| formula | symmetry | system | functional | remark | result |
|---|---|---|---|---|---|
| gaseous SnMe(OMe)3 | - | - | PBE0-D3(BJ) | - | magnitude of the dipole moment 0.27 D; highest occupied molecular orbital eigenvalue, ε_HOMO -7.64 eV; theoretical energy difference between the LUMO and the HOMO 6.84 eV; E_ZPE 422.6 kJ mol⁻¹; standard molar entropy at 298 K 488 J/(mol K); harmonic wavenumber of the most intense infrared absorption 1125 cm⁻¹ |
| aqueous-phase Hf–O bond breaking by the HF₂⁻ anion in hafnium silicate modeled by the Hf(OH)₃-OSi(OH)₃ cluster | - | plus 3 explicit H2O, etchant conc. 1 M, route beginning with attachment of the incoming group to the metal | ωB97M-V/C-PCM//B3LYP-D4 | this method missed its lab check; rough, as its top isn't a saddle; the metal has fewer neighbors than in many solids, so may react far more easily than its film; the metal may hold too few waters; ωB97M-V's barriers on metals are below measured ones; forms with a further bridge, which can be much lower, were left out | Δ‡G at 25 °C (greatest increase from the reactants or any preceding local minimum) 80.9 kJ mol⁻¹; log10 of the Eyring rate constant per bond (s⁻¹) at 25 °C and 1 M etchant -1.4 |
| Mg-doped layered hexagonal ZnO (50% of cation sites, layers held flat) | - | σ = 0, single SQS configuration, Zn₂₄Mg₂₄O₄₈ | HSE06 on r²SCAN+rVV10 geometries | not checked against measurements | ΔE_v relative to wurtzite (anion alignment) 0.43 eV; CBM relative to wurtzite CBM (aligned at the anions) 0.17 eV |
| elementary step MoO(NH)Cl₂* → MoOCl₂* + NH* on the Mo/N termination of β-Mo₂N(001) | - | - | rev-vdW-DF2 | this method puts whole depositions too far uphill | surface reaction energy ΔE, each adsorbate in its own cell 0.39 eV |
| surface reaction CH₃CCCCH₃_ads → CH₃CCCCH₂_ads + H_ads on CoSi₂(110), Co/Si termination | - | - | harmonic transition-state theory on rev-vdW-DF2 | this method missed its lab check on barriers | log10 of the forward rate constant in s⁻¹ at 200 °C 7.4; log10 of the forward rate constant in s⁻¹ at 300 °C 8.2; log10 of the forward rate constant in s⁻¹ at 400 °C 8.7; log10 k_b (s⁻¹ per site, unit coverages) at 300 °C 9.1 |
| H2 adsorbed on bare Rh(111) | - | coverage 1.01 per nm², intact | rev-vdW-DF2 | the same calculation in r2SCAN+rVV10 missed its lab check; partly dissociated, with a bond stretched by over 18%; at best metastable, as a reacted form is lower in r2SCAN+rVV10 | E_ad (negative values indicate attraction to the surface) -0.47 eV |
| O⁻ + ClF⁺ ion-pair channel of gas-phase ClOF under electron impact | - | - | PBE0-D3(BJ)//ωB97X-D3(BJ) | not checked against measurements | thermochemical reaction threshold ΔE(0 K) 12.86 eV |
| the gas-phase reaction MoOCl4 + Si(OH)(OSiH3)3 → Mo(OSi(OSiH3)3)(OH)Cl4 | - | second reactant: a molecular model of a lone silanol; surface modeled: silica | transition-state theory with Eckart tunneling on ωB97M-V//ωB97X-D3(BJ) (ωB97X-V for some structures) | not checked against measurements | base-10 logarithm of the high-pressure-limit probability of reaction per collision at 100 °C -20.5; base-10 logarithm of the high-pressure-limit probability of reaction per collision at 200 °C -17.8; base-10 logarithm of the high-pressure-limit probability of reaction per collision at 300 °C -16.0; base-10 logarithm of the high-pressure-limit probability of reaction per collision at 400 °C -14.7 |
| bare NiAl(110) slab | - | reaction [C6H6N]* + Hf(NMe2)4 → NMe2* + [C6H6N]Hf(NMe2)3 (Hf(NMe2)4 = tetrakis(dimethylamido)hafnium) at a full inhibitor layer of aniline (bound by aniline → C6H6N* + ½ H2; 4.3 per nm²), less one molecule per cell,, slab cell with a surface area of 0.92 nm² | optB88-vdW//r²SCAN+rVV10 | not checked against measurements; crowded by its periodic images; from a constrained structure, not a true saddle | E_a from the adsorbed state 1.81 eV |
| non-crystalline In-Zn oxide of metal composition In:Zn = 5:1 | - | O atom (neighbours In at 2.18 Å (which has 5 O), In at 2.19 Å (6 O), In at 2.25 Å (5 O), In at 2.42 Å (6 O); 3.49 Å from the defect) at an O vacancy (charge +1; the missing O was bonded to 1 In and 2 Zn; nearest metals Zn at 1.8 Å, In at 2.0 Å, Zn at 2.3 Å, In at 3.1 Å and In at 3.6 Å) | HSE06 on r²SCAN geometries | a learned potential made the glass; it may ionize in a larger cell; this form is never the stable one in HSE06 | atomic s spin population ρ_s in the PAW sphere 0.005 electrons; p-orbital spin population in the atom's PAW sphere 0.050 electrons |
| the reaction cyclo[CH(SiH2)CHCHCHCH]* → cyclo[CH(SiH)CHCHCHCH]* + H* on Si-terminated C54-TiSi2(111) | - | - | harmonic transition-state theory on rev-vdW-DF2 | this method missed its lab check on barriers | log10 of the forward rate constant in s⁻¹ at 200 °C 10.5; log10 of the forward rate constant in s⁻¹ at 300 °C 10.9; log10 of the forward rate constant in s⁻¹ at 400 °C 11.3; log10 k_b (s⁻¹ per site, unit coverages) at 300 °C 7.8 |
| initially bare NiSi(010), in the setting Pnma, whose b is the shortest axis, after adsorbing 21.3 H per nm² | - | 1.13 nm² cell | rev-vdW-DF2//r²SCAN+rVV10 | a rebuilt layer, which a real surface needn't reach; the starting surface has a lower form | WF 4.76 eV; work function change upon surface modification -0.11 eV |
| Ba4Sn3O10 | I4/mmm | - | GGA-PBEsol | - | static k value (at 0 K) 20 |
| reaction Rh(CH₂CHCH₂)₃(g) + SiHCl₃(g) → Rh(CH₂CHCH₂)₂(SiCl₃)(g) + CH₃CHCH₂(g) | - | - | transition-state theory with Eckart tunneling on PBE0-D3(BJ)//ωB97X-D3(BJ) | not checked against measurements | common logarithm of the high-pressure limiting rate coefficient in cm³ molecule⁻¹ s⁻¹ at 100 °C -17.7; common logarithm of the high-pressure limiting rate coefficient in cm³ molecule⁻¹ s⁻¹ at 200 °C -17.2; common logarithm of the high-pressure limiting rate coefficient in cm³ molecule⁻¹ s⁻¹ at 300 °C -16.9; common logarithm of the high-pressure limiting rate coefficient in cm³ molecule⁻¹ s⁻¹ at 400 °C -16.6 |
| a-SiO₂ slab with 4.1 surface OH per nm² | - | reaction O-H* + Ru(chd)(CO)3 → O-Ru(CO)3(chd·H)* (Ru(chd)(CO)3 = tricarbonyl(1,3-cyclohexadiene)ruthenium) at a full inhibitor layer of butylphosphonic acid (bound by BuPO3H2 + OH* → PC4H10O3* + H2O; 3.4 per nm²), 1.45 nm² surface unit cell, gas-phase pressure of 10 Pa | transition-state theory on r²SCAN+rVV10 | not checked against measurements; from a constrained structure, not a true saddle; one patch of a glass that a learned potential made; the slab has a lower form; with estimated vibrations | log10(ν / s⁻¹) of the reaction out of the adsorbed state at 250 °C 12.5; log10 k_fwd (k_fwd in s⁻¹, adsorbed reactant) at 250 °C -36.6 |
| an extra Ga atom in amorphous Si3N4 | - | charge +1, mean over cells | r²SCAN+rVV10 on r²SCAN geometries | not checked against measurements; a learned potential made the glass; an electronic state is unsure; the guest binds to a flaw of the glass in some cells; a lower path may be missing | overall barrier to travel 10 Å from the most stable position 4.63 eV |
| B-Nb₂O₅ | - | substitutional P on the Nb site | DD-RSH-CAM | the carriers may be the host's own; a charge may not be stable | maximum stable charge state 4 e |
| gaseous TaCl(NMe2)⁺ | - | triplet, cation of: chloro(dimethylamido)tantalum | PBE0-D3(BJ)//ωB97X-D3(BJ) | the singlet is spin-contaminated, so the true gap may differ much; a ground state's spin is unsure | E(singlet) − E(triplet) 0.09 eV |
| amorphous La2Si2O7 | - | reaction La-O + H2O → La-OH + H-O of one molecule with one La-O bond, mean over 3 typical bonds | r²SCAN+rVV10 | this method missed its lab check on reaction energies; a learned potential made the glass; the search is unsure in glasses with a metal; many such bonds gave no path; at some sites the attacked bond doesn't fully break | reaction energy ΔE referenced to the isolated molecule and the bare glass, negative if favorable -0.19 eV |
| reaction Hf(cyclo[CCHCHCHCH])* → Hf* + cyclo[CCHCHCHCH]* on Hf/N-terminated HfN(100) | - | - | RPBE//rev-vdW-DF2 | this method puts whole depositions too far uphill; the program warned about an electronic state | surface reaction energy ΔE, each adsorbate in its own cell 1.81 eV |
| a-Al₂O₃ slab with 7.2 surface OH per nm² | - | reaction ZnEt2 → ZnEt* + Et* (ZnEt2 = diethylzinc), slab cell with a surface area of 1.11 nm² | rev-vdW-DF2//r²SCAN+rVV10 | r2SCAN+rVV10 missed its lab check on barriers; a higher saddle may lie on the way; a lower path may exist; one patch of a glass that a learned potential made; other bonds change too; the slab has a lower form | E_a from the adsorbed state 1.30 eV; ΔE‡ relative to the separated reactants 0.45 eV |
| GaAs(110), with one OH on each top Ga and one H on each top As | - | etch step *Ga + *AsH2 + HCl(g) → *Ga-Cl + AsH3(g) (HCl turning AsH2 into AsH3; once the site has reacted with 1 HCl), A = 1.35 nm² per surface cell | r²SCAN+rVV10 | a surface atom is also pulled from its site; the surface is metastable, as it has a lower form | equilibrium length of the newly formed Ga-Cl bond in the optimized product structure 2.18 Å |
| 2H-AlN | - | interstitial C atom, charge state +2, free-carrier scattering neglected, defect concentration 1 × 10²⁰ cm⁻³, T = 300 K, RTA | PBEsol (partly with r²SCAN force constants) + T-matrix and Boltzmann transport | the same calculation in r2SCAN missed its lab check on dopants that give free carriers; the defect's scattering is probably a little low; from a small supercell, whose images affect the defect strongly | cut-off frequency below which phonon modes account for 50% of the lattice heat conduction 2.9 THz; phonon MFP at 50% thermal conductivity accumulation 470 nm |
| 2H-WS₂ | P6₃/mmc | substitutional Br on the S site | r²SCAN+rVV10 with HSE06 band edges | this method missed its lab check on levels | ZPL (h⁺ capture at q = 0) 1.15 eV; Franck–Condon relaxation energy on hole trapping by the 0 charge state 0.18 eV; average phonon energy for hole capture in charge state 0 21 meV; Huang–Rhys factor S (lower bound, hole capture, q = 0) 8.5; ΔE_b (classical, nonradiative hole capture, q = 0) 1.32 eV; photoluminescence linewidth at 300 K for recombination of a valence-band hole with the defect in charge state 0 0.23 eV |